Calculated properties

Formula & Space group & Case & Method & Remark & Energy relative to the parallel start [meV per Co atom] \\
\hline
MoCoPt2 & Pmm2 & udud magnetic order & HSE & doubtful & 7.592 \\
Ir5Co & Amm2 & spins up-down-up-down & GGA-PBEsol & doubtful & 13.18 \\